{"formula": "monoclinic CdCs6GeSb4", "sg": "P2_1/m", "xc": "r2SCAN meta-GGA", "energy of formation [eV/atom]": -0.51}
{"formula": "trigonal Ir2PtCs2Te6", "sg": "P-31m", "xc": "r2SCAN+rVV10", "energy of formation [eV/atom]": -0.59}
{"formula": "HgCdZn", "sg": "Fmmm", "xc": "r2SCAN+rVV10", "energy of formation [eV/atom]": 0.06}
{"formula": "RuAs2", "sg": "Cmce", "xc": "rev-vdW-DF2", "energy of formation [eV/atom]": -0.10}
{"formula": "tetragonal InAu2Dy2", "sg": "P4/mbm", "xc": "r2SCAN meta-GGA", "energy of formation [eV/atom]": -0.93}
{"formula": "rhombohedral Sn2Co3Nb2", "sg": "R3m", "xc": "r2SCAN meta-GGA", "energy of formation [eV/atom]": -0.15}
{"formula": "cubic ThTe", "sg": "Fm-3m", "xc": "r2SCAN+rVV10", "energy of formation [eV/atom]": -1.18}
{"formula": "AlSbO3", "sg": "R-3", "xc": "r2SCAN meta-GGA", "energy of formation [eV/atom]": -2.38}
{"formula": "orthorhombic Cu3NaO2", "sg": "Ibam", "xc": "r2SCAN+U", "energy of formation [eV/atom]": -0.86}
{"formula": "Mg2WO5", "sg": "Cmcm", "xc": "r2SCAN meta-GGA", "energy of formation [eV/atom]": -2.66}
{"formula": "hexagonal Mo2ScB4P", "sg": "P-6m2", "xc": "r2SCAN meta-GGA", "energy of formation [eV/atom]": -0.67}
{"formula": "trigonal Ti4Si2N7", "sg": "P-3m1", "xc": "r2SCAN meta-GGA", "energy of formation [eV/atom]": -1.62}
{"formula": "orthorhombic Ag2PtH2", "sg": "Cmcm", "xc": "r2SCAN+rVV10", "energy of formation [eV/atom]": 0.01}
{"formula": "MnN", "sg": "P63mc", "xc": "r2SCAN meta-GGA", "energy of formation [eV/atom]": -0.41}
{"formula": "wolframite-type MoMgO4", "expt.": "MoMgO4 (C2/m): formation enthalpy -335.5 kcal/mol (298 K)", "xc": "HSE06 hybrid DFT", "energy of formation [eV/atom]": -2.28}
{"formula": "hexagonal Mo5As4Se", "sg": "P-6m2", "xc": "r2SCAN meta-GGA", "energy of formation [eV/atom]": -0.21}
{"formula": "rhombohedral GaBe8Co", "sg": "R3m", "xc": "DFT (PBEsol)", "energy of formation [eV/atom]": -0.07}
{"formula": "tetragonal Sn7In2AuIr8Ta9", "sg": "I-4m2", "xc": "r2SCAN meta-GGA", "energy of formation [eV/atom]": -0.53}
{"formula": "NaBaInTe2", "sg": "P3m1", "xc": "r2SCAN+rVV10", "energy of formation [eV/atom]": -1.13}
{"formula": "monoclinic TiNiLa2O6", "sg": "P2_1/m", "xc": "r2SCAN+U", "energy of formation [eV/atom]": -3.23}
{"formula": "HgIn4P5", "sg": "I-4", "xc": "r2SCAN+rVV10", "energy of formation [eV/atom]": -0.17}
{"formula": "Ti5Ga2C3", "sg": "R-3m", "xc": "r2SCAN meta-GGA", "energy of formation [eV/atom]": -0.90}
{"formula": "monoclinic BiO2", "sg": "C2/c", "xc": "r2SCAN meta-GGA", "energy of formation [eV/atom]": -1.10}
{"formula": "monoclinic Ti8Pb8O23", "sg": "Pm", "xc": "r2SCAN+U", "energy of formation [eV/atom]": -2.48}